Crystal	Symmetry	System	experimental value	Functional	Remark	Theoretical energy band gap [eV]
Zr2PtNiGe2	P-4m2	on the lattice of Ti2PtNiGe2	-	LDA	-	0.4
In3Ga2As5	I-4m2	-	-	HSE06	-	0.6
MgZn7S6Se2	#156	-	-	r2SCAN	-	2.2
zirconium hafnium oxide ZrHfO4	#88	-	-	HSE06	-	6.0
cobalt boride CoB	#194	on the lattice of PtB	unstrained CoB (Pnma): band gap = 0 eV (a metal, no gap)	HSE06	-	0.0
TaRuCo intermetallic	#194	at 3 GPa	-	HSE06	-	0.0
Ga2NAs	P-4m2	-	-	r²SCANh	doubtful: the k-mesh, or the interpolation on it, may be too coarse	0.2
sodium lanthanum titanium oxide NaLaTiO4	#129	-	-	GW (G0W0 from r²SCAN)	-	4.7
TlAsTe2	#160	-	TlAsTe2 (amorphous): optical gap = 0.62 eV (300 K)	HSE06	-	0.7
magnesium tin oxide MgSnO3	#62	-	MgSnO3 (phase not stated): optical gap = 3.38 eV (film, direct allowed, spray-deposited from 1:1 Mg:Sn solution, annealed at 500 C, Tauc plot)	DD-r²SCANH	-	5.3
beryllium cadmium zinc telluride BeCd2ZnTe4	#82	-	-	PBEsol	-	1.4
Nb3Ru	C2/m	-	-	HSE06	-	0.0
SiSe2	#164	-	SiSe2 (phase not stated): band gap = 2.4 eV	HSE06+D3(BJ)	-	1.0
ilmenite-type ZnGeO3	-	-	-	DD-RSH-CAM	-	6.0
BaMgBO3F	#174	-	-	HSE06	-	6.0
Ta2NbSi2	P4/mbm	-	-	r²SCAN+SOC	-	0.0